Computed values

formula & space group & case & theory & result \\
\hline
rhombohedral KNbO3 & R3m & +2.4% biaxial strain in the (11-20) plane & PET-OMat-S+D3(BJ) (machine-learned potential) & E_strained − E_unstrained 9.785 meV atom⁻¹; average in-plane normal stress (+ tensile, − compressive) 4.623 GPa \\
InGa7Se6S2 & P3m1 & -2% uniaxial strain along [11-20] & r²SCAN+D3(BJ)-ATM & E_strained − E_unstrained 2.973 meV atom⁻¹; uniaxial tensile stress (negative in compression) -1.973 GPa \\